DFT results

| Crystal | Symmetry | Method | Remark | Result | experimental value |
|---|---|---|---|---|---|
| Hf3TiGe7TcF32 | No. 8 | HSE06 | - | computed minimum direct band gap 3.11 eV | - |
| Cd2(OH)F3·H2O | No. 1 | r²SCAN+rVV10 | - | computed minimum direct band gap 3.08 eV | - |
| LaLi3As2 | No. 164 | r²SCANh | - | computed minimum direct band gap 1.61 eV; computed E_g (with SOC) 1.08 eV; volumetric mass density 4.45 g/cc; decomposition energy ΔE_d (compound minus competing phases) -19 meV per atom | - |
| Be2Si3CN4 | No. 22 | HSE06 | - | computed minimum direct band gap 4.10 eV; volumetric mass density 3.26 g/cc; decomposition energy ΔE_d (compound minus competing phases) 35 meV per atom | - |
| Cr2Ni8O11 | No. 2 | r²SCAN+U | - | computed minimum direct band gap 3.12 eV | - |
| Mn2Si2O8Te | No. 8 | r²SCAN+U | - | computed minimum direct band gap 3.04 eV; computed E_g (with SOC) 2.85 eV | - |
| B-type dysprosium oxide | - | LDA | 4f levels left out | computed minimum direct band gap 4.13 eV | Dy2O3 (Ia-3): band gap 4.9 eV |
| ordered In0.5Al0.5N | No. 33 | HSE06 | - | computed minimum direct band gap 2.78 eV | In0.5Al0.5N (alloy, wurtzite, P63mc): optical gap 2.56 eV (film, sputtered on sapphire, degenerate n-type 10^20-10^21 cm-3, Burstein-Moss shifted) |
| GaCaBaSbO6 | No. 146 | HSE06 | - | computed minimum direct band gap 3.21 eV; computed E_g (with SOC) 3.19 eV | - |
| Al4Ga2AuCu5O12 | No. 10 | HSEsol | - | computed minimum direct band gap 3.00 eV; volumetric mass density 6.46 g/cc; decomposition energy ΔE_d (compound minus competing phases) 38 meV per atom | - |
| SnZr2Zn11Ba12S28 | No. 1 | HSEsol | - | computed minimum direct band gap 1.80 eV; volumetric mass density 4.53 g/cc | - |
| Ga3Bi3La2O12 | No. 173 | HSE06 | - | computed minimum direct band gap 4.54 eV; computed E_g (with SOC) 4.27 eV; volumetric mass density 6.44 g/cc; decomposition energy ΔE_d (compound minus competing phases) 37 meV per atom | - |
| VP2O7 | C2/c | HSE06 | - | computed minimum direct band gap 4.29 eV | - |
| CdRbAs | No. 129 | HSE06 | - | computed minimum direct band gap 0.90 eV | - |
| In2SrAs2 | No. 194 | HSE06 | - | computed minimum direct band gap 0.19 eV; computed E_g (with SOC) 0.16 eV | - |
| Bi2Ca4O | No. 122 | HSE06 | - | computed minimum direct band gap 1.01 eV | - |